| compound | symmetry | system | method | calculated maximum bandgap in the neighbourhood of the Fermi energy [eV] | calculated highest occupied to lowest unoccupied eigenvalue gap [eV] |
|---|---|---|---|---|---|
| ZnCaTeO5 | C2/c | Cd-for-Zn substitution, 1/4 substitution | DFT-HSE06 | 3.704 | 3.704 |